{"formula": "K3YSb2Te6", "sg": "C2/m", "xc": "r2SCAN+rVV10", "E_above_hull [meV/atom]": 2, "E_coh [eV per atom]": 3.27, "density ρ [g/cm3]": 4.79, "ΔHf (incl. SOC) [eV per atom]": -0.951}
{"formula": "Ba6Au3Bi", "sg": "P21/m", "xc": "DFT (r2SCAN)", "principal component of the electric field gradient at the bismuth site [×10²¹ V/m²]": -11.8, "asymmetry parameter η of the Bi EFG tensor": 0.25, "abs(CQ) for Bi [MHz]": 120, "frequency of the uppermost Bi NQR line [MHz]": 19.9}
{"formula": "La3PtAg2", "sg": "Cmmm", "xc": "DFT (r2SCAN)", "density of states at the Fermi level with spin-orbit coupling [per eV per atom]": 0.85}
{"formula": "Ti4W2Ge3C3", "sg": "C2/c", "xc": "DFT (r2SCAN)", "DOS at EF [per eV per atom]": 0.48}
{"formula": "tiemannite (mercury selenide)", "xc": "r2SCAN+rVV10", "average QTAIM atomic volume of Hg [Å³]": 27.3, "average QTAIM atomic volume of Se [Å³]": 30.7}
{"formula": "C15H16N2O5", "sg": "P21", "xc": "r2SCAN+rVV10", "electron effective mass along the b axis [mₑ]": 32}
{"formula": "LiNiUS3", "sg": "P21/m", "xc": "hybrid DFT (HSE06)", "calculated energy gap [eV]": 1.1}
{"formula": "Nb2Mn4Al3C3", "sg": "C2/c", "xc": "DFT (r2SCAN)", "shortest Mn–C bond length [Å]": 1.96, "shortest Nb–C bond length [Å]": 2.18, "minimum Al–Al interatomic distance [Å]": 2.58}
{"formula": "AgCoTe2", "sg": "R-3m", "xc": "r2SCAN+rVV10", "shortest Co–Te bond length [Å]": 2.54, "shortest Ag–Te bond length [Å]": 2.66}
{"formula": "La3Y2Sb3", "sg": "P63/mcm", "xc": "r2SCAN+rVV10", "number of electrons in occupied 5s states per Sb atom": 1.5, "Sb 5s-band center vs. EF (occupied states) [eV]": -9.54, "number of electrons in occupied 5p states per Sb atom": 3.6, "Sb 5p-band center vs. EF (occupied states) [eV]": -2.85}
{"formula": "Ti2AgC", "sg": "P63/mmc", "xc": "DFT (r2SCAN)", "volume-specific absorption cross-section σ_abs/V of a small sphere in H₂O (400–700 nm) [μm²/μm³]": 19, "volume-specific absorption cross-section σ_abs/V of a small sphere in H₂O (700–1350 nm) [μm²/μm³]": 5.3}
{"formula": "jadeite (NaAlSi2O6)", "sg": "C2/c", "xc": "DFT (r2SCAN)", "mean net atomic charge of Na from Bader analysis [e]": 0.89, "mean net atomic charge of Al from Bader analysis [e]": 2.61, "mean net atomic charge of Si from Bader analysis [e]": 3.34, "mean net atomic charge of O from Bader analysis [e]": -1.69}